DFT-HSE06 run on ordered crystalline InGaZnO4, interstitial F (F_i) diffusion, q=-1 (remark: this method missed its lab check) finished: migration barrier (along [0 1 0]) = 1.02 eV